Simulation summary

r2SCAN meta-GGA predicts that SrAl2O4 (P21) (temperature: 600) has a c-axis lattice thermal conductivity at 600 K from the Boltzmann transport equation with r2SCAN of 1.92 W/m-K. r2SCAN meta-GGA gives Ba2CaAl2O6 (R-3m) (temperature: 600) a c-axis lattice thermal conductivity at 600 K from the Boltzmann transport equation with r2SCAN of 1.10 W/m-K. r2SCAN meta-GGA gives orthorhombic Al₂SiO₅ (Pnnm) (temperature: 600) a c-axis lattice thermal conductivity at 600 K from the Boltzmann transport equation with r2SCAN of 7.38 W/m-K.